| compound | symmetry | functional | result |
|---|---|---|---|
| Au3InCl6 | R-3 | HSEsol | ΔEf -0.59 eV atom⁻¹ |
| LaNdFe2O6 | Pmc21 | r2SCAN+U | crystal density 6.74 g/cm^3; energy relative to competing phases 1 meV/atom |
| BaSiOTe2 | P212121 | HSE06+D3 | computed minimum direct energy gap 2.68 eV; crystal density 5.33 g/cm^3 |
| Ra2CoMoO6 | Fm-3m | r2SCAN+U | maximum atomic magnetic moment μ_max 2.66 Bohr magnetons; saturation magnetic polarisation Js 0.00 T; E(lowest non-FM order) − E(FM) -7 meV per magnetic atom |
| TlThF5 | C2/m | r2SCAN | net magnetization 0.00 μB/atom |
| NiBrCl | R3m | PBE | atomic volume 25.3 Å^3/atom |
| CrRuF6 | R-3 | r2SCAN+U | net magnetization 0.25 μB/atom |
| LiNi5O5F | P4/mmm | r2SCAN+U | ΔEf -1.52 eV atom⁻¹ |
| Mg2Ta7H11 | C2/m | r2SCAN | ΔEf -0.13 eV atom⁻¹ |
| sodium ditungstate | I-4m2 | r2SCAN+U | computed minimum direct energy gap 1.92 eV |
| Ba2Bi2Nb3O12 | I4/mmm | r2SCAN | ΔEf -2.64 eV atom⁻¹ |
| NaUOsO6 | Cm | r2SCAN | crystal density 7.41 g/cm^3; cohesive energy (E_coh) 5.74 eV atom⁻¹ |